Simulation summary

AgS2Y [R3m, #160]; HSE; calculated lowest direct bandgap 3.32 eV; calculated Eg (with SOC) 2.68 eV; mass density 4.54 g/cm³; E_hull (compound itself excluded from the hull) 25 meV atom⁻¹